DFT results

Within MS-B86bl, the (11-20) TaNbC surface in P3m1, No. 156 (slab thickness = 7.8 Å) is found to have a workfunction of 3.3 eV.

ordered Na0.125Li0.875 in Im-3m, No. 229 was studied in WC, where its bulk modulus B equals 12 GPa.

Within N12-SX, the (11-20) InAl3As3Sb surface in P3m1, No. 156 (slab thickness = 10.4 Å) is found to have a computed min. direct gap of 1.829 eV.

Within r2SCAN, Zr3NbN3 in Cmcm, No. 63 is found to have a volume per atom of 13 Å³/atom.

Within PBEsol, the (010) surface of Y6Bi3TeSe2 in C2/m (19.2 Å film) is found to have a computed E_g of 0.0 eV.

When SiO2 (P42/mnm) is measured, the formation enthalpy is -874.4 kJ/mol (stishovite, 298 K). rutile-type SiO2 was studied in r2SCAN, where its formation energy from the elements equals -2.9 eV/atom.

Tantalum at the zirconium position (site 2 of 4) in ordered ZrS1.75Se0.25 in P3m1, No. 156 (substituted fraction x = 1/12) was studied in r²SCAN+D3(BJ) (remark: doubtful: the moment doesn't fit the electron count, so bands are partly filled on this k-mesh), where its net spin magnetization integrated over the cell equals 0.601 μB and its largest on-site spin moment equals 0.186 μB.

Within HSE06, phosphorus at the sulfur position (site 2 of 2) in ordered PbS0.75Te0.25 in Cmmm, No. 65 (substituted fraction x = 1/12) is found to have a computed width of the largest electronic gap close to E_F of 0.314 eV and a computed highest occupied to lowest unoccupied eigenvalue gap of 0.000 eV.